HSE06 gives Al-site Mg (MgAl) in Pt₃Al (I4/mcm, No. 140) (1 out of 8) a density of states within about 0.4 eV of the Fermi energy of 0.426 states/eV per atom.

r2SCAN gives a neutral Si vacancy (VSi) (14-fold site) in ZrTiGeSi₃ (C222₁, No. 20) (simulation box of 36 atoms) a density of states within about 0.4 eV of the Fermi energy of 0.421 states/eV per atom.

r2SCAN predicts that a neutral Zr vacancy (3-fold site) in Zr4C3P (R-3m) (32-atom cell) has a density of states within about 0.4 eV of the Fermi energy of 0.245 states/eV per atom.

r2SCAN+SOC predicts that HfTiTe4 (P2/m) has a density of states within about 0.4 eV of the Fermi energy of 0.394 states/eV per atom.